Calculated properties

| Crystal | Symmetry | Case | Functional | γ_surf [J/m²] |
|---|---|---|---|---|
| dolomite CaMg(CO3)2 | R-3 | (10-14) surface | DFT-r2SCAN | 0.6 |